First-principles data

compound & system & method & remark & CQ(⁶⁹Ga) [MHz] \\
\hline
hexagonal gallium mononitride & pair made of Ga-site Mn and N-site F, charge +1, spin 5/2, about Cs symmetry, nucleus: Ga with 4 N at 1.90 to 1.97 Å, 3.2 Å from the atom with the most spin, mean of 2 alike & PBEsol on HSE06 geometries & the sign means little, as η is near 1 & 10.9 \\